We ran r²SCAN on InAl2BP4 (space group P3m1, #156) (uniaxially strained by +1.5% along [0001]) and found that its mean transverse strain is -0.329 %. When Ba2HfZrO6 (space group P4/mmm) (-1% uniaxial strain along [110]) is calculated with PBEsol, the static dielectric constant is 53. We ran PBE on Pb2RuNbO6 (space group P4/mmm) and found that its density of states within about 0.2 eV of the Fermi level is 0.280 states/eV per atom, its spin polarisation near the Fermi level is -50.37 % and its largest spin moment on one atom is 0.834 μB. When Ti3WSi8 (space group Amm2, #38) is calculated with PBEsol, the density of states within about 0.4 eV of the Fermi level is 0.476 states/eV per atom.